{"formula": "reactant complex (RC) for the abstraction RhCl3(g) + SiH3(g) → RhCl2(g) + SiH3Cl(g)", "case": "spin doublet", "xc": "ωB97X-D3(BJ)", "remark": "a ground state's spin is unsure", "entropy at 298 K and 1 bar relative to the separated reactants [J/(mol K)]": -149.2}
{"formula": "cleavage of silicon from surface-bound SiCHCH2, with CH2CH and Si both staying adsorbed, on θ-CuAl2(001) terminated by aluminum", "xc": "r2SCAN+rVV10//rev-vdW-DF2", "remark": "not checked against measurements", "reaction energy (each species adsorbed separately) [eV]": -0.97}
{"formula": "amorphous Ga-Zn mixed oxide with a molar Ga-to-Zn ratio of 2:1", "case": "Ga atom (neighbours O at 1.83, 1.87 and 1.94 Å; H at 1.56 Å; nearest metal Zn at 2.85 Å; 1.56 Å from the defect) at an O vacancy holding two H (charge 0; as two H on metals; the missing O was bonded to 3 Ga; nearest metals Ga at 1.6 Å, Ga at 2.2 Å, Ga at 3.1 Å, Zn at 3.2 Å and Ga at 3.3 Å)", "xc": "LAK on r2SCAN geometries", "remark": "such values missed their lab check; a learned potential made the glass", "quadrupole coupling C_Q of ⁷¹Ga [MHz]": 26.5, "field-gradient asymmetry η": 0.81}
{"formula": "Si (silicon)", "sg": "Fd-3m", "case": "Tl_Si at the (111) extrinsic stacking fault, charge state -1", "xc": "PBEsol on rescaled r2SCAN geometries (VASP)", "remark": "not checked against measurements", "segregation energy (on the site nearest the fault plane, negative if bound) [eV]": -0.021, "segregation energy (on the lowest site near the fault, negative if bound) [eV]": -0.081}
{"formula": "otherwise clean silicon(001)-2×1 with one phosphorus atom bonded to the first atom as its dimer partner", "case": "reaction H* + H* → H2(g) (recombinative desorption) at neighbouring atoms of two dimers in one row (Si-H and Si-H), 2.36 nm² slab cell", "xc": "r2SCAN+rVV10", "remark": "a bare dimer is flat rather than buckled in some state", "H-H distance at the transition state (a bond that the reaction forms) [Å]": 0.80, "Si-H distance at the transition state (a bond that the reaction breaks, shorter of two) [Å]": 2.25, "Si-H distance at the transition state (a bond that the reaction breaks, longer of two) [Å]": 2.28, "lower bound on the transition state's imaginary frequency [cm-1]": 172}
{"formula": "amorphous In-Ga-Zn oxide (In:Ga:Zn = 1:2:1)", "case": "O atom (bonded to 1 Ga and 3 Zn at 1.88 to 2.08 Å), defect-free, quenched sample 1", "xc": "r2SCAN", "remark": "such values missed their lab check; a learned potential made the glass", "quadrupole coupling C_Q of ¹⁷O [MHz]": -2.49, "field-gradient asymmetry η": 0.45}
{"formula": "the reaction Ti(N(CH3)2)2(NH2)(Cp)* + H* → Ti(N(CH3)2)(NH2)(Cp)* + HN(CH3)2* on N/Ti-terminated TiN(100)", "xc": "r2SCAN+rVV10//rev-vdW-DF2", "remark": "this method puts whole depositions too far uphill", "reaction energy (each species adsorbed separately) [eV]": -1.01}
{"formula": "amorphous In-Ga-Zn oxide (In:Ga:Zn = 5:1:3)", "case": "O atom (bonded to 2 In and 1 Zn; 1.66 Å from the defect) at interstitial H (charge -1; as a hydroxyl; nearest metals Zn at 2.7 Å, In at 2.8 Å, In at 2.8 Å, In at 2.8 Å and Zn at 2.9 Å)", "xc": "LAK on r2SCAN geometries", "remark": "such values missed their lab check; a learned potential made the glass; it may ionize in a larger cell; metals trap two of the electrons, and in HSE06 such forms are almost never as stable as charge +1; includes a lasting rearrangement of the glass", "quadrupole coupling C_Q of ¹⁷O [MHz]": -3.72}
{"formula": "bare CoSi2(111) slab whose topmost trilayer is Si–Co–Si", "case": "C atom (bonded to 3 H and C) of intact adsorbed Pt(MeCp)Me3, coverage 0.91 × 10¹⁴ cm⁻²", "xc": "r2SCAN on r2SCAN+rVV10 geometries", "Bader charge of C (ground state) [e]": 0.03, "Bader charge of C (with the core hole, counting its charge) [e]": -1.14, "adsorbate's gain of Bader electrons with the core hole (which overstates the charge transfer)": 0.43}
{"formula": "gaseous InF", "case": "name: indium monofluoride", "xc": "ωB97M-V//ωB97X-D3(BJ)", "In 5s share of the orbital emptied by vertical ionization [%]": 62, "F 2p share of the orbital emptied by vertical ionization [%]": 27, "In 5p share of the orbital emptied by vertical ionization [%]": 8, "root-mean-square radius of the orbital emptied by vertical ionization [Å]": 1.8}
{"formula": "Ni12K2As7", "sg": "P-6", "case": "structure optimized with r2SCAN", "xc": "r2SCAN + SOC", "ballistic conductance per area (across the (0001) plane) [×10¹⁵ S/m²]": 0.559, "ballistic conductance per area (across the (10-10) plane) [×10¹⁵ S/m²]": 0.236, "ballistic conductance per area (across the (11-20) plane) [×10¹⁵ S/m²]": 0.235, "ballistic conductance per area (across the (10-11) plane) [×10¹⁵ S/m²]": 0.516}
{"formula": "amorphous In-Ga mixed oxide with a molar In-to-Ga ratio of 1:1", "case": "O atom (bonded to 1 In and 2 Ga; 2.47 Å from the defect) at an O vacancy (charge +2; the missing O was bonded to 1 In and 2 Ga; nearest metals Ga at 1.7 Å, Ga at 1.8 Å, In at 2.1 Å, Ga at 3.0 Å and Ga at 3.2 Å)", "xc": "r2SCAN", "remark": "not checked against measurements; a learned potential made the glass; without the cell's charged background, about 0.2 eV higher per unit of positive charge; with the core hole its sign may differ", "initial-state O 1s binding-energy shift (relative to its element's mean in the defect-free film) [eV]": -0.35, "initial-state O 1s binding-energy shift (relative to the same atom without the defect) [eV]": 0.00}
{"formula": "gas-phase dissociative electron attachment e⁻ + Htriaz → (CH3)2CHNHNNC(CH3)2 + H⁻", "case": "parent molecule: 1,3-diisopropyltriazene", "xc": "ωB97M-V//ωB97X-D3(BJ)", "remark": "not checked against measurements", "thermochemical threshold energy at 0 K [eV]": 2.48}
{"formula": "anatase TiO2 with 1 Ti replaced by Zr in a supercell of 8 formula units", "case": "fully relaxed, P-42m, axes of the ideal anatase cell, a ≤ b", "xc": "LDA", "remark": "not checked against measurements", "lattice constant a [Å]": 3.768, "lattice constant b [Å]": 3.768, "lattice constant c [Å]": 9.634, "volume per formula unit [Å³]": 34.20}
{"formula": "RuCp2 adsorbed on amorphous Si3N4 with 4.3 NH2 and 4.3 NH per nm²", "case": "molecularly adsorbed at 0.86 per nm²", "xc": "r2SCAN+rVV10", "remark": "not checked against measurements; one small patch, and a learned potential made the glass; the surface is metastable, as it has a lower form", "adsorption energy (negative if bound) [eV]": -0.79}
{"formula": "Pt(MeCp)Me3 adsorbed on a free monolayer of MoS2, with one top S in 16 missing", "case": "molecularly adsorbed at 0.72 per nm²", "xc": "rev-vdW-DF2//r2SCAN+rVV10", "remark": "not checked against measurements; a bond of the surface opens", "adsorption energy (negative if bound) [eV]": -0.62}
{"formula": "zinc-blende boron nitride", "case": "arsenic at an interstitial site", "xc": "r2SCAN with HSE06 band edges", "remark": "a lower state may be missing; not converged with the cell's size; the guest may have taken a host atom's site; such peaks were too low in GaN", "emission peak if radiative (hole capture at charge 0) [eV]": 1.15}
{"formula": "the 180° domain wall on (31-40) in wurtzite BeO", "case": "an IDB* with a kink every 3½ cells, whose step moves those kinks, at +2% biaxial strain across the polar axis", "xc": "r2SCAN+rVV10", "remark": "not checked against measurements; small changes of the gap are unreliable", "theoretical band gap (of a single domain, on the supercell's k-mesh) [eV]": 8.1, "theoretical band gap (with the walls, on the supercell's k-mesh) [eV]": 8.0, "valence band edge relative to a single domain's [eV]": 0.06, "conduction band edge relative to a single domain's [eV]": -0.03}
{"formula": "β-yttrium trialuminide", "sg": "R-3m", "case": "structure optimized with r2SCAN", "xc": "PBEsol", "ballistic conductance per area (across the (0001) plane) [×10¹⁵ S/m²]": 0.404, "ballistic conductance per area (across the (10-10) plane) [×10¹⁵ S/m²]": 0.386, "ballistic conductance per area (across the (11-20) plane) [×10¹⁵ S/m²]": 0.391, "ballistic conductance per area (across the (10-11) plane) [×10¹⁵ S/m²]": 0.392}
{"formula": "amorphous SiO2 with 4.1 OH per nm²", "case": "loss peak (mostly the O-H stretch of hydrogen-bonded OH bonded to Si; the higher in wavenumber of 2 such) in the infrared difference spectrum (after less before, reacting groups only, field normal to the surface, 20 cm-1 line width) of the step O-H* + O-Hf(C5H5)(NMe2)2* → (O)2Hf(C5H5)(NMe2)* + HNMe2 (earlier: HfCp(NMe2)3 binds at O-H and loses NMe2 as HNMe2), 1.5 nm² cell", "xc": "r2SCAN+rVV10", "remark": "such values missed their lab check in r2SCAN+rVV10; one small patch, and a learned potential made the glass; the product may have lower forms", "harmonic wavenumber [cm-1]": 3534}
{"formula": "ferroelectric o-phase (Pca21) Hf0.5Zr0.5O2 (001) layer between two grounded Ta-terminated TaN (111) contacts", "case": "d = 6 cation planes, ordered cation sublattice, B1-phase TaN strained to be commensurate with the film, one domain, abrupt junctions, P referred to the cubic fluorite parent phase", "xc": "PBEsol with a finer k-mesh on r2SCAN+rVV10 geometries", "remark": "the same calculation in HSE06 missed its lab check; the film is so thin that its interfaces distort its middle; an electrode reconstructed", "electron barrier (interface that the polarization points away from) [eV]": 0.87, "electron barrier (interface that the polarization points toward) [eV]": 1.40, "hole barrier (interface that the polarization points away from) [eV]": 3.23, "hole barrier (interface that the polarization points toward) [eV]": 2.70}
{"formula": "the gas-phase reaction Al(iPr-amd)Cl2 → AlHCl2 + CH3CH(CH3)NC(CH3)NC(CH3)CH3", "case": "iPr-amd: N,N'-diisopropylacetamidinate", "xc": "transition-state theory on ωB97M(2)//PBE0-D3(BJ) with Lindemann falloff", "remark": "the same calculation in ωB97M-V missed its lab check on main-group rates; the saddle lies below the separated products; a bond opens before this saddle, over an unknown barrier", "log10 of an upper bound on the rate constant in s⁻¹ (300 °C, in 100 Pa of N2)": -8.1}
{"formula": "amorphous In-Ga-Zn oxide (In:Ga:Zn = 3:1:1)", "case": "O atom (bonded to 2 In and 2 Ga; 2.35 Å from the defect) at interstitial H (charge -1; as H on metal; nearest metals Ga at 1.7 Å, In at 1.8 Å, Zn at 2.7 Å, In at 3.2 Å and In at 3.3 Å)", "xc": "HSE06 on r2SCAN geometries", "remark": "such values missed their lab check; a learned potential made the glass; usually not the lowest form at this charge", "quadrupole coupling C_Q of ¹⁷O [MHz]": 2.42}
{"formula": "otherwise H-covered GaN(0001)-2×2 with N adatoms", "case": "reaction Cl* + H* → HCl(g) (recombinative desorption) at an adatom and the nearest rest atom (N-H and Ga-Cl), 1.05 nm² cell", "xc": "ωB97M-V//r2SCAN+rVV10", "remark": "not checked against measurements", "reaction energy (to the separated products) [eV]": 4.73}
{"formula": "Cu2Al3", "sg": "P-3m1", "xc": "RPBE + Boltzmann transport", "remark": "the same calculation in r2SCAN missed its lab check", "phonon-limited resistivity at 373 K (along a) [μΩ cm]": 10.6, "phonon-limited resistivity at 373 K (along c) [μΩ cm]": 12.8, "phonon-limited resistivity at 373 K (averaged over directions) [μΩ cm]": 11.3}
{"formula": "InP (indium phosphide)", "case": "silicon at an interstitial site, [defect] = 1×10²⁰ cm⁻³, q = +2, ignoring scattering from mobile carriers", "xc": "HSE06 (partly with r2SCAN force constants) + T-matrix and Boltzmann transport", "remark": "the same calculation in r2SCAN missed its lab check on dopants that give free carriers; the defect's scattering is probably a little low", "mean phonon-defect scattering rate from the force-constant change alone (0.5 THz) [ns⁻¹]": 0.0061, "mean phonon-defect scattering rate from the force-constant change alone (1 THz) [ns⁻¹]": 0.46, "mean phonon-defect scattering rate from the force-constant change alone (1.5 THz) [ns⁻¹]": 11, "mean phonon-defect scattering rate from the force-constant change alone (2 THz) [ns⁻¹]": 62, "mean phonon-defect scattering rate from the force-constant change alone (3 THz) [ns⁻¹]": 110}
{"formula": "wurtzite-type AlN with lanthanum substituted on 4.17% of the cation sites", "case": "cell and ions relaxed to zero stress, single Al46La2N48 SQS cell", "xc": "HSE06", "remark": "not checked against measurements", "lattice constant a [Å]": 3.140, "lattice constant c [Å]": 5.024}
{"formula": "the gas-phase dissociative ionization e⁻ + TaCl4(StBu) → TaCl3(StBu)⁺ + Cl + 2 e⁻", "xc": "PBE0-D3(BJ)//ωB97X-D3(BJ)", "remark": "not checked against measurements", "thermochemical threshold energy at 0 K [eV]": 10.13}
{"formula": "HCN(ads) → CH(ads) + N(ads) on Ru(0001) at a N precoverage of 5.9 nm⁻²", "case": "simulation cell of 1.02 nm² in the surface plane", "xc": "harmonic transition-state theory on RPBE//rev-vdW-DF2", "remark": "the barrier may be too high, as the path starts above the reactants' lowest state; any barrier to entering the layer is left out", "log10 of the reaction probability per collision from the gas (300 °C, if the layer doesn't block it)": -11.1}
{"formula": "gas-phase dissociative ionization e⁻ + CH2tBu → tBu + CH2⁺ + 2 e⁻", "case": "parent molecule: neopentyl radical", "xc": "B2GP-PLYP-D3(BJ)//ωB97X-D3(BJ)", "remark": "not checked against measurements", "thermochemical threshold energy at 0 K [eV]": 14.22}
{"formula": "hydroxylated m-HfO2(-111) with terminal and bridging OH coverages of 2.3 and 2.3 nm⁻²", "case": "C atom (bonded to H, 2 C and Ru; one of 9 alike) of intact adsorbed RuCp2, coverage 0.76 × 10¹⁴ cm⁻²", "xc": "r2SCAN ΔSCF on r2SCAN+rVV10 geometries", "remark": "not checked against measurements", "core-level C 1s binding-energy shift (relative to C bonded to H, 2 C and Ru in gaseous RuCp2) [eV]": -0.47, "initial-state part of the C 1s shift (relative to C bonded to H, 2 C and Ru in gaseous RuCp2) [eV]": 0.60, "final-state (screening) part of the C 1s shift (relative to C bonded to H, 2 C and Ru in gaseous RuCp2) [eV]": -1.07}
{"formula": "amorphous indium gallium zinc oxide with an atomic ratio of In:Ga:Zn = 3:1:2", "case": "Zn atom (bonded to 5 O at 1.88 to 2.45 Å), quenched, defect-free, sample ID 4", "xc": "HSE06 on r2SCAN geometries", "remark": "such values missed their lab check; a learned potential made the glass", "quadrupole coupling C_Q of ⁶⁷Zn [MHz]": -23.5}